Q: What does r²SCAN give for Mg substituting for Si at the (011) twin boundary in C54 TiSi2 (0.88 solute atoms per nm², with a the shortest axis and c the longest) (remark: the solute's site lies off the boundary plane)?
A: The min. Mg-Si interatomic distance, d_min is 2.60 angstrom, the min. Mg-Ti interatomic distance, d_min is 2.69 angstrom, the QTAIM (Bader) atomic charge of the Mg solute is 1.53 e and the solute-induced expansion normal to the boundary (relative to the clean boundary) is 0.04 angstrom.